First-principles data

We ran r2SCAN+rVV10 on a surface Si atom (bonded to 4 O; 1.5 Å below the surface's top heavy atom; one of 4 alike) of α-cristobalite SiO2(101) with 4.9 Si-H per nm² and found that its min. Si-O bond distance is 1.61 Å and its d_max(Si–O) is 1.62 Å.
We ran r2SCAN+rVV10 on a Si atom (in C6H15O3Si; bonded to 3 O, and to O of the surface) of the adsorbed product of the step O-H* + Si(OEt)4 → O-Si(OEt)3* + EtOH on hydroxyl-terminated α-Al2O3(0001) at a bridging OH coverage of 15.3 nm⁻² (surface concentration Γ = 0.73 nm⁻²) (remark: the product may have lower forms) and found that its min. Si-O bond distance is 1.64 Å, its d_max(Si–O) is 1.65 Å, its distance from adsorbate Si to the bonded surface O atom is 1.61 Å and its height along the surface normal, measured from the adsorbate-free slab's topmost heavy atom is 1.7 Å.
When a Si atom (bonded to 4 O) of intact adsorbed Si(OEt)4 on bare (100)-oriented silicon surface with asymmetric dimers in a primitive (2×2) pattern (surface concentration Γ = 0.85 nm⁻²) is calculated with r2SCAN+rVV10 (remark: at best metastable, as a reacted form is lower), the min. Si-O bond distance is 1.60 Å, the d_max(Si–O) is 1.72 Å and the height along the surface normal, measured from the adsorbate-free slab's topmost heavy atom is 2.7 Å.